First-principles data

Calculations on tetragonal AgBiMo2O8 (space group I-4, No. 82) with GGA-PBEsol yield a calculated width of the largest electronic gap close to EF of 2.029 eV and a calculated E_gap (HOMO-LUMO) of 2.029 eV.

Calculations on cubic Hf3TiO8 (space group P-43m, No. 215) with HSE yield a calculated width of the largest electronic gap close to EF of 5.118 eV and a calculated E_gap (HOMO-LUMO) of 5.118 eV.

With PBE+D3(BJ), we obtain for a neutral Cd vacancy (site 5 of 6) in Cd6S3Se2Te (space group Cm) (36-atom cell) a calculated width of the largest electronic gap close to EF of 0.945 eV and a calculated E_gap (HOMO-LUMO) of 0.000 eV.

Calculations on a neutral Te interstitial in MgCd3Se2Te2 (space group Pm) (32-atom cell) with GGA-PBE yield a calculated width of the largest electronic gap close to EF of 0.649 eV and a calculated E_gap (HOMO-LUMO) of 0.649 eV.